DFT results

Compound; Space group; System; Method; Remark; Result
Ge2SiS4; #14; Al_Si defect; r2SCAN+rVV10 with HSE06 band edges; -; "unpaired electron count at charge +1 0.00; unpaired electron count at charge 0 1; unpaired electron count at charge -1 0.00"
Ti4Lu2O11; #15; V_O defect, Wyckoff site 8f, x = 0.13, y = 0.2, z = 0.95; r2SCAN with HSE06 band edges; further charges may be stable; "unpaired electron count at charge +2 0.00; unpaired electron count at charge +1 1; unpaired electron count at charge 0 0.00"
zircon-type lutetium vanadate; #141; Mg_Lu defect; r2SCAN with HSE06 band edges; further charges may be stable; "unpaired electron count at charge 0 1; unpaired electron count at charge -1 0.00"
W2O3(PO4)2; Pnma; Cl on O's site, site 4c at 0.49 0.25 0.11; r2SCAN with HSE06 band edges; further charges may be stable; "unpaired electron count at charge +1 0.00; unpaired electron count at charge 0 1"
spinel MgY2S4; #227; S_i defect; r2SCAN with HSE06 band edges; -; "unpaired electron count at charge +2 0.00; unpaired electron count at charge +1 1; unpaired electron count at charge 0 0.00; unpaired electron count at charge -2 0.00"
HgMg2S3; #43; V_Hg defect; r2SCAN with HSE06 band edges; further charges may be stable; "unpaired electron count at charge +4 0.00; unpaired electron count at charge +2 0.00; unpaired electron count at charge -1 1; unpaired electron count at charge -2 0.00"
HfBaSi3O9; #188; Al_Hf defect; r2SCAN with HSE06 band edges; further charges may be stable; "unpaired electron count at charge 0 1; unpaired electron count at charge -1 0.00"
alpha-trimagnesium diarsenide; -; Mn_Mg defect; r2SCAN with HSE06 band edges; further charges may be stable; unpaired electron count at charge 0 5